formula & symmetry & case & theory & remark & result \\
\hline
monoclinic Cd₄SiS₆ & No. 9 & free carriers (electrons) & HSE06 with spin–orbit coupling & - & Seebeck coefficient S at room temperature and doping concentration 1e+18 cm⁻³ -304 uV/K; Seebeck coefficient S at room temperature and doping concentration 1e+19 cm⁻³ -128 uV/K; Seebeck coefficient S at room temperature and doping concentration 1e+20 cm⁻³ -35 uV/K \\
CrB-type SrSi & Cmcm & holes & r2SCAN with spin–orbit coupling & The undoped crystal's own electrons and holes change the coefficient by 10 μV/K or more up to 10²¹ per cm³ at 300 K, up to 10²¹ at 600 K and up to 10²¹ at 900 K, and the second set's often at heavier doping and lower temperature too. Those values, of which some even have their sign reversed, hang on the overlap, and on giving electrons and holes the same relaxation time. r2SCAN can close a real gap & Seebeck coefficient S at room temperature and doping concentration 1e+18 cm⁻³ 1 uV/K; Seebeck coefficient S at room temperature and doping concentration 1e+19 cm⁻³ 1 uV/K; Seebeck coefficient S at room temperature and doping concentration 1e+20 cm⁻³ 1 uV/K; Seebeck coefficient S at room temperature and doping concentration 1e+21 cm⁻³ 1 uV/K \\
monoclinic iridium silicide (Ir₄Si₅) & No. 11 & hole-type charge carriers & r2SCAN with spin–orbit coupling & The undoped crystal's own electrons and holes change the coefficient by 10 μV/K or more up to 10²¹ per cm³ at 300 K, up to 10²¹ at 600 K and up to 10²¹ at 900 K, and the second set's often at heavier doping and lower temperature too. Those values, of which some even have their sign reversed, hang on the overlap, and on giving electrons and holes the same relaxation time. HSE06 gives these bands no gap & Seebeck coefficient S at room temperature and doping concentration 1e+18 cm⁻³ -1 uV/K; Seebeck coefficient S at room temperature and doping concentration 1e+19 cm⁻³ -1 uV/K; Seebeck coefficient S at room temperature and doping concentration 1e+20 cm⁻³ -1 uV/K; Seebeck coefficient S at room temperature and doping concentration 1e+21 cm⁻³ -3 uV/K \\
monoclinic thulium phosphide (TmP₅) & No. 11 & hole-type charge carriers & HSE & - & Seebeck coefficient S at room temperature and doping concentration 1e+18 cm⁻³ 440 uV/K; Seebeck coefficient S at room temperature and doping concentration 1e+19 cm⁻³ 248 uV/K; Seebeck coefficient S at room temperature and doping concentration 1e+20 cm⁻³ 93 uV/K; Seebeck coefficient S at room temperature and doping concentration 1e+21 cm⁻³ 50 uV/K \\
monoclinic Sr₂Zn(OH)₆ & No. 14 & free carriers (electrons) & HSE06 with spin–orbit coupling & - & Seebeck coefficient S at room temperature and doping concentration 1e+18 cm⁻³ -377 uV/K; Seebeck coefficient S at room temperature and doping concentration 1e+19 cm⁻³ -189 uV/K; Seebeck coefficient S at room temperature and doping concentration 1e+20 cm⁻³ -57 uV/K \\
monoclinic calcium bismuth oxide (CaBi₂O₄) & No. 12 & free carriers (electrons) & HSE06 with spin–orbit coupling & - & Seebeck coefficient S at room temperature and doping concentration 1e+18 cm⁻³ -428 uV/K; Seebeck coefficient S at room temperature and doping concentration 1e+19 cm⁻³ -235 uV/K; Seebeck coefficient S at room temperature and doping concentration 1e+20 cm⁻³ -81 uV/K \\
UOF4 & R3m & holes & r2SCAN with spin–orbit coupling & The holes are so heavy that they may hop rather than move in bands, which the calculation assumes & Seebeck coefficient S at room temperature and doping concentration 1e+18 cm⁻³ 832 uV/K; Seebeck coefficient S at room temperature and doping concentration 1e+19 cm⁻³ 634 uV/K; Seebeck coefficient S at room temperature and doping concentration 1e+20 cm⁻³ 435 uV/K; Seebeck coefficient S at room temperature and doping concentration 1e+21 cm⁻³ 237 uV/K \\
trigonal lanthanum yttrium copper oxide (LaYCu₂O₄) & No. 164 & free carriers (electrons) & r2SCAN with spin–orbit coupling & - & Seebeck coefficient S at room temperature and doping concentration 1e+18 cm⁻³ -602 uV/K; Seebeck coefficient S at room temperature and doping concentration 1e+19 cm⁻³ -404 uV/K; Seebeck coefficient S at room temperature and doping concentration 1e+20 cm⁻³ -214 uV/K; Seebeck coefficient S at room temperature and doping concentration 1e+21 cm⁻³ -69 uV/K \\
tetragonal copper tungsten selenide (Cu₂WSe₄) & No. 111 & free carriers (electrons) & r2SCAN with spin–orbit coupling & The undoped crystal's own electrons and holes change the coefficient by 10 μV/K or more up to 10¹⁸ per cm³ at 900 K, and the second set's often at heavier doping and lower temperature too. Those values hang on the gap, and on giving electrons and holes the same relaxation time. r2SCAN usually makes a gap too narrow. HSE06 gives these bands a gap of 1.59 eV & Seebeck coefficient S at room temperature and doping concentration 1e+18 cm⁻³ -564 uV/K; Seebeck coefficient S at room temperature and doping concentration 1e+19 cm⁻³ -366 uV/K; Seebeck coefficient S at room temperature and doping concentration 1e+20 cm⁻³ -177 uV/K; Seebeck coefficient S at room temperature and doping concentration 1e+21 cm⁻³ -50 uV/K \\
orthorhombic barium aluminum telluride (BaAl₂Te₄) & No. 66 & hole-type charge carriers & r2SCAN with spin–orbit coupling & - & Seebeck coefficient S at room temperature and doping concentration 1e+18 cm⁻³ 541 uV/K; Seebeck coefficient S at room temperature and doping concentration 1e+19 cm⁻³ 345 uV/K; Seebeck coefficient S at room temperature and doping concentration 1e+20 cm⁻³ 165 uV/K; Seebeck coefficient S at room temperature and doping concentration 1e+21 cm⁻³ 47 uV/K \\
hexagonal intermetallic CaZnSn & No. 194 & hole-type charge carriers & r2SCAN with spin–orbit coupling & The undoped crystal's own electrons and holes change the coefficient by 10 μV/K or more up to 10²⁰ per cm³ at 300 K, up to 10²⁰ at 600 K and up to 10²⁰ at 900 K, and the second set's often at heavier doping and lower temperature too. Those values, of which some even have their sign reversed, hang on the overlap, and on giving electrons and holes the same relaxation time. r2SCAN can close a real gap. HSE06 gives these bands no gap & Seebeck coefficient S at room temperature and doping concentration 1e+18 cm⁻³ -32 uV/K; Seebeck coefficient S at room temperature and doping concentration 1e+19 cm⁻³ -31 uV/K; Seebeck coefficient S at room temperature and doping concentration 1e+20 cm⁻³ -25 uV/K; Seebeck coefficient S at room temperature and doping concentration 1e+21 cm⁻³ 27 uV/K \\
monoclinic Zn₃TeSe₂ & No. 9 & hole-type charge carriers & HSE06 with spin–orbit coupling & - & Seebeck coefficient S at room temperature and doping concentration 1e+18 cm⁻³ 448 uV/K; Seebeck coefficient S at room temperature and doping concentration 1e+19 cm⁻³ 262 uV/K; Seebeck coefficient S at room temperature and doping concentration 1e+20 cm⁻³ 121 uV/K; Seebeck coefficient S at room temperature and doping concentration 1e+21 cm⁻³ 40 uV/K \\
Dion–Jacobson RbCa₂Ta₃O₁₀ & - & hole-type charge carriers & HSE06 with spin–orbit coupling & - & Seebeck coefficient S at room temperature and doping concentration 1e+18 cm⁻³ 753 uV/K; Seebeck coefficient S at room temperature and doping concentration 1e+19 cm⁻³ 554 uV/K; Seebeck coefficient S at room temperature and doping concentration 1e+20 cm⁻³ 355 uV/K; Seebeck coefficient S at room temperature and doping concentration 1e+21 cm⁻³ 152 uV/K \\
cubic double perovskite BaBiO₃ & - & hole-type charge carriers & r2SCAN with spin–orbit coupling & The undoped crystal's own electrons and holes change the coefficient by 10 μV/K or more up to 10²⁰ per cm³ at 300 K, up to 10²¹ at 600 K and up to 10²¹ at 900 K, and the second set's often at heavier doping and lower temperature too. Those values, of which some even have their sign reversed, hang on the overlap, and on giving electrons and holes the same relaxation time. r2SCAN can close a real gap. HSE06 gives these bands a gap of 0.26 eV & Seebeck coefficient S at room temperature and doping concentration 1e+18 cm⁻³ 17 uV/K; Seebeck coefficient S at room temperature and doping concentration 1e+19 cm⁻³ 23 uV/K; Seebeck coefficient S at room temperature and doping concentration 1e+20 cm⁻³ 71 uV/K; Seebeck coefficient S at room temperature and doping concentration 1e+21 cm⁻³ 57 uV/K \\
trigonal barium gallium tin hydride (BaGaSnH) & No. 156 & hole-type charge carriers & HSE06 with spin–orbit coupling & - & Seebeck coefficient S at room temperature and doping concentration 1e+18 cm⁻³ 248 uV/K; Seebeck coefficient S at room temperature and doping concentration 1e+19 cm⁻³ 104 uV/K; Seebeck coefficient S at room temperature and doping concentration 1e+20 cm⁻³ 58 uV/K \\
triclinic SrGeO₃ & No. 2 & hole-type charge carriers & r2SCAN with spin–orbit coupling & The holes are so heavy that they may hop rather than move in bands, which the calculation assumes & Seebeck coefficient S at room temperature and doping concentration 1e+18 cm⁻³ 729 uV/K; Seebeck coefficient S at room temperature and doping concentration 1e+19 cm⁻³ 530 uV/K; Seebeck coefficient S at room temperature and doping concentration 1e+20 cm⁻³ 332 uV/K; Seebeck coefficient S at room temperature and doping concentration 1e+21 cm⁻³ 128 uV/K \\